First-principles data

We ran HSE06 on β-IrSn4 (r2SCAN lattice parameters and atomic positions) and found that its ballistic conductance per area (across the (001) plane) is 0.254 ×10¹⁵ S/m², its ballistic conductance per area (across the (100) plane) is 0.331 ×10¹⁵ S/m², its ballistic conductance per area (across the (110) plane) is 0.345 ×10¹⁵ S/m², its ballistic conductance per area (across the (101) plane) is 0.333 ×10¹⁵ S/m² and its ballistic conductance per area (across the (111) plane) is 0.345 ×10¹⁵ S/m².
We ran r2SCAN with spin–orbit coupling on CaPtGe2 [Immm, orthorhombic] (structure optimized with r2SCAN, axes chosen so that c > b > a) and found that its ballistic conductance per area (across the (001) plane) is 0.277 ×10¹⁵ S/m², its ballistic conductance per area (across the (100) plane) is 0.430 ×10¹⁵ S/m², its ballistic conductance per area (across the (010) plane) is 0.211 ×10¹⁵ S/m², its ballistic conductance per area (across the (110) plane) is 0.392 ×10¹⁵ S/m², its ballistic conductance per area (across the (101) plane) is 0.424 ×10¹⁵ S/m² and its ballistic conductance per area (across the (011) plane) is 0.238 ×10¹⁵ S/m².